Computed values

GaCuO$_2$ in Cmmm, starting from Cmmm polymorph 1 by DFT-LDA => magnetic moment 0.00 μB per atom
WNiBiO$_6$ in C2/m by r²SCAN => magnetic moment 0.24 μB per atom
NiZr$_5$Sb$_3$ in P6$_3$/mcm by GGA-PBE => magnetic moment 0.00 μB per atom
Fe2PtPd3Ni6 in Pmm2 by GGA-PBE => magnetic moment 0.93 μB per atom